Computed values

Task: estimate the TASK result for interstitial H near the interface of amorphous HfO2 on amorphous In2O3 (1.7 Å into the amorphous In2O3 from interface 2, bonded to 1 O at charge +1, bonded to 2 In at charge -1) (remark: one site in one model; shallow levels aren't counted).
Answer: stable charge across the gap of amorphous In2O3 1 e